Calculated properties

Q: What does scalar-relativistic MP2 give for the He + Sc system (two neutral atoms in free space) (zero of energy at infinitely separated atoms, lowest electronic state obtained) (remark: not checked against measurements)?
A: The interatomic potential at 0.6 Å is 79.45 eV, the interatomic potential at 0.7 Å is 51.29 eV, the interatomic potential at 0.8 Å is 34.64 eV, the interatomic potential at 0.9 Å is 23.70 eV, the interatomic potential at 1 Å is 16.14 eV and the interatomic potential at 1.1 Å is 10.88 eV.

Task: estimate the scalar-relativistic PBE0 result for the Ne + Cl system (two neutral atoms in free space) (zero of energy at infinitely separated atoms, lowest electronic state obtained) (remark: not checked against measurements).
Answer: interatomic potential at 1.5 Å 6.182 eV, interatomic potential at 1.6 Å 4.269 eV, interatomic potential at 1.8 Å 1.973 eV, interatomic potential at 2 Å 0.887 eV, interatomic potential at 2.2 Å 0.389 eV and interatomic potential at 2.4 Å 0.163 eV

Q: What does scalar-relativistic PBE0 give for the Y + Cd system (two neutral atoms in free space) (zero of energy at infinitely separated atoms, lowest electronic state obtained) (remark: not checked against measurements)?
A: The interatomic potential at 2.2 Å is 2.493 eV, the interatomic potential at 2.4 Å is 1.123 eV, the interatomic potential at 2.6 Å is 0.475 eV, the interatomic potential at 2.8 Å is 0.059 eV and the interatomic potential at 3 Å is -0.142 eV.

Task: estimate the scalar-relativistic ωB97M-V result for an isolated pair of neutral Se and Xe atoms (lowest electronic state found, relative to the separate atoms) (remark: not checked against measurements).
Answer: interatomic potential at 0.3 Å 10737.5 eV, interatomic potential at 0.35 Å 7315.2 eV, interatomic potential at 0.4 Å 5091.4 eV, interatomic potential at 0.45 Å 3592.9 eV, interatomic potential at 0.5 Å 2624.5 eV and interatomic potential at 0.6 Å 1507.4 eV

Q: What does scalar-relativistic ωB97M-V give for the Cr + Cs system (two neutral atoms in free space) (zero of energy at infinitely separated atoms, lowest electronic state obtained) (remark: not checked against measurements)?
A: The interatomic potential at 1.3 Å is 51.37 eV, the interatomic potential at 1.4 Å is 34.75 eV, the interatomic potential at 1.5 Å is 23.73 eV, the interatomic potential at 1.6 Å is 16.34 eV, the interatomic potential at 1.8 Å is 7.712 eV and the interatomic potential at 2 Å is 3.562 eV.

Q: What does scalar-relativistic Hartree-Fock give for the S + Xe system (two neutral atoms in free space) (zero of energy at infinitely separated atoms, lowest electronic state obtained) (remark: not checked against measurements)?
A: The interatomic potential at 3.25 Å is 0.234 eV.

Q: What does scalar-relativistic MP2 give for the Li + Ir system (two neutral atoms in free space) (zero of energy at infinitely separated atoms, lowest electronic state obtained) (remark: not checked against measurements; lacks spin-orbit coupling, which matters here)?
A: The interatomic potential at 0.7 Å is 119.2 eV, the interatomic potential at 0.8 Å is 70.67 eV, the interatomic potential at 0.9 Å is 42.08 eV, the interatomic potential at 1 Å is 25.07 eV, the interatomic potential at 1.1 Å is 15.02 eV and the interatomic potential at 1.2 Å is 9.115 eV.

Task: estimate the scalar-relativistic MP2 result for the Nb + I system (two neutral atoms in free space) (zero of energy at infinitely separated atoms, lowest electronic state obtained) (remark: not checked against measurements).
Answer: interatomic potential at 0.35 Å 8450.9 eV, interatomic potential at 0.4 Å 5803.9 eV, interatomic potential at 0.45 Å 4171.9 eV, interatomic potential at 0.5 Å 3105.3 eV, interatomic potential at 0.6 Å 1792.8 eV and interatomic potential at 0.7 Å 1042.6 eV

Task: estimate the scalar-relativistic Hartree-Fock result for the Ga + I system (two neutral atoms in free space) (zero of energy at infinitely separated atoms, lowest electronic state obtained) (remark: not checked against measurements).
Answer: interatomic potential at 2.2 Å -1.544 eV

Q: What does scalar-relativistic CCSD(T) give for an isolated pair of neutral Sr and Y atoms (lowest electronic state found, relative to the separate atoms) (remark: not checked against measurements)?
A: The interatomic potential at 1.6 Å is 23.75 eV, the interatomic potential at 1.8 Å is 12.15 eV and the interatomic potential at 3 Å is 0.334 eV.

Q: What does scalar-relativistic Hartree-Fock give for the Cu + Rb system (two neutral atoms in free space) (zero of energy at infinitely separated atoms, lowest electronic state obtained) (remark: not checked against measurements)?
A: The interatomic potential at 1.2 Å is 47.95 eV, the interatomic potential at 1.3 Å is 31.94 eV, the interatomic potential at 1.4 Å is 21.56 eV, the interatomic potential at 1.5 Å is 14.78 eV, the interatomic potential at 1.6 Å is 10.32 eV and the interatomic potential at 1.8 Å is 5.389 eV.

Task: estimate the scalar-relativistic ωB97M-V result for the Ca + In system (two neutral atoms in free space) (zero of energy at infinitely separated atoms, lowest electronic state obtained) (remark: not checked against measurements).
Answer: interatomic potential at 2 Å 4.755 eV, interatomic potential at 2.2 Å 2.429 eV, interatomic potential at 2.4 Å 1.210 eV, interatomic potential at 2.6 Å 0.504 eV and interatomic potential at 2.8 Å -0.004 eV